[r2SCAN+rVV10] tetragonal P42/nmc ZrO2 with Tm substituting 6.25% of the cation sites and charge-compensating vacancies on 1.56% of the O sites, stress-free, one quasi-random Zr30Tm2O63 cell: mean Bader charge of Tm = 2.23 e, mean Bader charge of Zr = 2.70 e, mean Bader charge of O = -1.35 e